| compound | space group | functional | average volume per atom [Å3/atom] |
|---|---|---|---|
| Sc3Zr3FeSb2 | P-62m | r2SCAN | 22 |